Calculated properties

amorphous SiO2 with 2.1 OSiMe3 and 2.1 OH per nm², recoil ejection of H from the surface, topmost H, bonded to 1 surface C atom, initial velocity along the outward normal, 1.45 nm² supercell, T = 0 K | DFT-r2SCAN (remark: a learned potential made the glass) | length of its H-C bond to the surface (before the kick): 1.10 Å | Bader charge of the kicked H (before the kick): 0.04 e | mean Bader charge of the C bonded to it (before the kick): -0.81 e
Si(111), with one CH3 on each top Si atom, recoil ejection of H from the surface, topmost H, bonded to 1 surface C atom, initial velocity along the outward normal, 1.15 nm² supercell, T = 0 K | DFT-r2SCAN | length of its H-C bond to the surface (before the kick): 1.09 Å | Bader charge of the kicked H (before the kick): 0.02 e | mean Bader charge of the C bonded to it (before the kick): -0.71 e